Simulation summary

## cubic HgMnIn₂F₆ (No. 225)
OFR2 results
remark: doubtful
average electron effective mass: 1.30 m0

## hexagonal Al₃PAs₂ (No. 186)
AK13 results
average electron effective mass: 0.41 m0

## monoclinic LaSO₃Cl (No. 11)
LDA results
remark: doubtful
average electron effective mass: 1.31 m0

## monoclinic NbBiO₄ (No. 8)
GGA-PBEsol results
average electron effective mass: 0.76 m0

## orthorhombic GaHg₂AgSe₂S₂ (No. 42)
HSE results
average electron effective mass: 0.09 m0

## tetragonal ZnMgGe₂As₄ (No. 82)
GGA-PBEsol results
average electron effective mass: 0.03 m0

## monoclinic ordered Lu₂Se₂.₅S₀.₅ (No. 6)
AM05 results
average electron effective mass: 0.64 m0

## Ti3Pt3Ge2Si (I-4m2)
mBJ results
remark: doubtful
average electron effective mass: 0.58 m0

## trigonal WPtCaO₆ (No. 149)
r²SCAN results
remark: doubtful
average electron effective mass: 3.52 m0

## hexagonal CaLiP (No. 189)
TASK results
average electron effective mass: 0.44 m0

## trigonal TiAg₂F₆ (No. 162)
MS2 results
average electron effective mass: 0.72 m0

## tetragonal Cs₂GeCl₅I (No. 107)
GGA-PBEsol results
average electron effective mass: 0.47 m0

## CsRbSr2As2 (P4mm)
PBEsol+D3 results
average electron effective mass: 0.21 m0

## monoclinic ordered InSe₀.₇₅S₀.₂₅ (No. 6)
HSE06+D3(BJ) results
average electron effective mass: 0.13 m0

## rhombohedral GaYO₃ (No. 155)
r²SCAN results
average electron effective mass: 0.38 m0

## trigonal IrPbRbH₆ (No. 156)
LDA results
average electron effective mass: 0.78 m0

## tetragonal ordered Sn₀.₂₅Ge₀.₁₂₅Si₀.₆₂₅ (No. 111)
SCAN results
average electron effective mass: 0.14 m0

## trigonal La₂CCl₂ (No. 164)
TM results
average electron effective mass: 0.52 m0

## orthorhombic ZnBeTe₂ (No. 26)
GGA-PBEsol results
remark: doubtful
average electron effective mass: 0.31 m0

## tetragonal InZn₂AgSe₄ (No. 121)
HISS results
average electron effective mass: 0.13 m0

## AuRhO2 (P63/mmc)
r²SCAN results
average electron effective mass: 0.55 m0

## tetragonal NbCaNO₂ (No. 99)
GGA-PBEsol results
remark: doubtful
average electron effective mass: 0.60 m0

## Rb2AuCl (R-3m)
GGA-PBEsol results
average electron effective mass: 0.42 m0

## orthorhombic SnCaSb₂O₈ (No. 65)
GGA-PBEsol results
remark: doubtful: it relaxed to a cell whose proportions differ from the given one's by over 8%
average electron effective mass: 0.24 m0